AlAgTe2 in P-4m2 by rVV10 → E_form -0.29 eV/atom
ScAcSeO6 in P312 by r2SCAN → lowest optical-branch frequency at the BZ center (negative for an imaginary mode) 81.04 cm^-1, one-third of the trace of the high-frequency dielectric tensor 3.783, long-wavelength refractive index n∞ averaged over polarisation directions 1.945, linear birefringence (e-ray index minus o-ray index) -0.101
ZnCd3Mg2O6 in C2 by HSE06 → calculated energy gap 2.45 eV
Hf2SiGe in Amm2 by PBEsol (remark: without LO-TO splitting) → highest phonon wavenumber at q = 0 (without LO–TO splitting) 354 cm^-1
W2BaS6 in C2/m by HISS+SOC → calculated energy gap 1.58 eV
Ga2NiHf6 in P-62m by HSE06 → bulk modulus B 129 GPa
Bi2Ti4SbAs5 in Pm by PET-MAD-S 1.6 (machine-learned potential) → Voigt–Reuss–Hill shear modulus 49.51 GPa, Hill Young's modulus EH 126.7 GPa, Γ-point frequency of the computational cell's topmost phonon branch 290.4 cm^-1, enthalpy of mixing ΔH_mix from the Fmm2 end members Ti2BiSb3 and Ti2BiAs3 8.734 meV atom⁻¹, Poisson's ratio (Voigt–Reuss–Hill average) 0.280, longitudinal wave speed cL in a polycrystal 4.560 km s⁻¹
Ni2HfSi2 in I4/mmm, [001] axis strained uniaxially by +2% by HSE06 → DOS near EF (about ±0.2 eV) 0.352 states/eV per atom, E_strained − E_unstrained 2.733 meV atom⁻¹, axial stress under uniaxial loading (tensile positive) 3.263 GPa
Ti2MgSrO6 in Fm-3m by WC (remark: doubtful: it includes the strain energy of another functional's geometry) → enthalpy of mixing ΔH_mix from the Pm-3m end members SrTiO3 and MgTiO3 5.892 meV atom⁻¹
CuAuYSi2 in I-4m2 by PBEsol → c33 235.5 GPa, c44 83.82 GPa, Drude plasma energy ħω_p averaged over directions 4.532 eV, basal-plane Drude plasma energy ħω_p 4.717 eV, bare c-axis plasma frequency ωp,c 4.139 eV, direction-averaged ρλ 19.73 10⁻¹⁶ Ω m²
ZnMgC4N4S4 in I-4 by LDA (remark: doubtful: it relaxed to a cell whose proportions differ from the given one's by over 8%) → electron effective mass 3.16 mₑ
ScAlN2 in R-3m, -1.6% uniaxial strain along [11-20] by GLLB-SC → calculated minimum direct band gap 3.897 eV
In2LaCsBr6 in R3 by HSE06 → unit-cell edge length a 8.392 Å, cell parameter along the c axis 21.92 Å, crystal density 3.655 g cm⁻³, mean distance to the closest neighbouring atom 3.080 Å
HfPt2Au in I4/mmm, +1% biaxial strain in the (001) plane by HSE06 → DOS near EF (about ±0.2 eV) 0.235 states/eV per atom, Fermi-surface average of vF 8.326 10⁵ m/s, E_strained − E_unstrained 3.074 meV atom⁻¹, mean in-plane normal stress in the tension-positive convention 2.864 GPa
MgZr2ScN in P4/mmm by PBEsol → bulk modulus B 122 GPa
PbLi2F6 in P-31m by SevenNet-0 (machine-learned potential) → cell volume per atom 12.1 Å³ per atom